Ag (space group Fm-3m), C interstitial at the 1/2⟨110⟩ edge dislocation, dislocation with b = 1/2⟨110⟩ lying along ⟨112⟩ in the (111) slip plane, defect–image distance 9.9 Å along the line / GGA-PBEsol / d_NN(C) in the bulk 2.14 Å / Löwdin partial charge of C in bulk material -1.22 e